Simulation summary

1. ZnBeS2 [I-42d], Li on Be's site: the study of a defect (r2SCAN+rVV10, against HSE06's band edges, with one trapped carrier's self-interaction removed) ΔEf of the defect at midgap under optimal growth conditions for its formation -0.08 eV
2. Al₇Si₂₈BC₂₈N₈ [P3m1], Sc at the Si position: the study of a defect (r2SCAN, against HSE06's band edges) ΔEf of the defect at midgap under optimal growth conditions for its formation 3.02 eV
3. Be₂GeSiAs₄ [C2], H at an interstitial site: the study of a defect (r2SCAN+rVV10, against HSE06's band edges) ΔEf of the defect at midgap under optimal growth conditions for its formation 2.12 eV
4. GaB₄As₅ [I4̄], H at an interstitial site: the study of a defect (r2SCAN+rVV10, against HSE06's band edges) ΔEf of the defect at midgap under optimal growth conditions for its formation 2.42 eV
5. MgGeP₂ (magnesium germanium phosphide) [Pca2₁], Li at the Mg position: the study of a defect (r2SCAN, against HSE06's band edges, with one trapped carrier's self-interaction removed) ΔEf of the defect at midgap under optimal growth conditions for its formation 0.70 eV
6. MgAl2Te2S2 [R-3m], Be on Al's site: the study of a defect (r2SCAN+rVV10, against HSE06's band edges, with one trapped carrier's self-interaction removed) ΔEf of the defect at midgap under optimal growth conditions for its formation 0.56 eV
7. CsAlTe₂ [C2/c], Zn at the Al position: the study of a defect (r2SCAN+rVV10, against HSE06's band edges, with one trapped carrier's self-interaction removed) ΔEf of the defect at midgap under optimal growth conditions for its formation -0.08 eV
8. Zn₂In₂Te₅ [C2], H at an interstitial site: the study of a defect (r2SCAN+rVV10, against HSE06's band edges) ΔEf of the defect at midgap under optimal growth conditions for its formation 1.67 eV
9. CaB₂O₄ (calcium metaborate) [P6₃], Ag at an interstitial site: the study of a defect (r2SCAN, against HSE06's band edges) ΔEf of the defect at midgap under optimal growth conditions for its formation 5.13 eV, formation energy of interstitial Ag at mid-gap, referenced to elemental Ag 5.13 eV
10. MgZn₃O₄ [Cm], F at an interstitial site: the study of a defect (r2SCAN, against HSE06's band edges) ΔEf of the defect at midgap under optimal growth conditions for its formation 2.45 eV, formation energy of interstitial F at mid-gap, referenced to elemental F -0.88 eV
11. Sb₂O₃ (antimony trioxide) [P2₁/c], F at the O position: the study of a defect (r2SCAN+rVV10, against HSE06's band edges) ΔEf of the defect at midgap under optimal growth conditions for its formation 0.51 eV
12. InAl2Sb3 [Cc], interstitial H: the study of a defect (r2SCAN+rVV10, against HSE06's band edges) ΔEf of the defect at midgap under optimal growth conditions for its formation 1.65 eV
13. Li4Hg2Al2SiS9 [C2], P on S's site: the study of a defect (r2SCAN, against HSE06's band edges) ΔEf of the defect at midgap under optimal growth conditions for its formation 0.89 eV
14. Mg₂Cd₃Se₅ [I4̄m2], H at an interstitial site: the study of a defect (r2SCAN+rVV10, against HSE06's band edges) ΔEf of the defect at midgap under optimal growth conditions for its formation 1.59 eV
15. LuYAl₂O₆ [Pmc2₁], Cu at an interstitial site: the study of a defect (r2SCAN, against HSE06's band edges) ΔEf of the defect at midgap under optimal growth conditions for its formation 6.31 eV, formation energy of interstitial Cu at mid-gap, referenced to elemental Cu 6.31 eV
16. CuAlTe2 [Pna21], interstitial H: the study of a defect (r2SCAN, against HSE06's band edges) ΔEf of the defect at midgap under optimal growth conditions for its formation 1.28 eV
17. GaP₂O₂N₃ [Pbam], Si at the Ga position: the study of a defect (r2SCAN, against HSE06's band edges) ΔEf of the defect at midgap under optimal growth conditions for its formation 1.51 eV
18. LiBeB₅As [C2/m], Ge at the As position: the study of a defect (r2SCAN+rVV10, against HSE06's band edges) ΔEf of the defect at midgap under optimal growth conditions for its formation 0.15 eV
19. chrysoberyl (beryllium aluminate), F at an interstitial site: the study of a defect (r2SCAN, against HSE06's band edges) ΔEf of the defect at midgap under optimal growth conditions for its formation 4.30 eV, formation energy of interstitial F at mid-gap, referenced to elemental F 1.37 eV
20. Cu₅Be₂B₅Te₁₂ [I4̄], H at an interstitial site: the study of a defect (r2SCAN+rVV10, against HSE06's band edges) ΔEf of the defect at midgap under optimal growth conditions for its formation 1.00 eV
21. B₇AsP₆ [P3m1], H at an interstitial site: the study of a defect (r2SCAN, against HSE06's band edges) ΔEf of the defect at midgap under optimal growth conditions for its formation 3.05 eV
22. SrAl2O4 [Pnma], interstitial Ag: the study of a defect (r2SCAN, against HSE06's band edges) ΔEf of the defect at midgap under optimal growth conditions for its formation 7.30 eV, formation energy of interstitial Ag at mid-gap, referenced to elemental Ag 7.30 eV
23. chalcopyrite GaAlAs₂, Si at the As position: the study of a defect (r2SCAN+rVV10, against HSE06's band edges) ΔEf of the defect at midgap under optimal growth conditions for its formation 0.57 eV
24. Ag2MgSiTe4 [I-4], interstitial H: the study of a defect (r2SCAN+rVV10, against HSE06's band edges) ΔEf of the defect at midgap under optimal growth conditions for its formation 1.57 eV